We ran r2SCAN+rVV10 on PbZrO4 (#13) and found that its computed minimum direct band gap is 2.48 eV. When BaCdO2 (#62) is calculated with hybrid DFT (HSE06), the computed minimum direct band gap is 2.36 eV.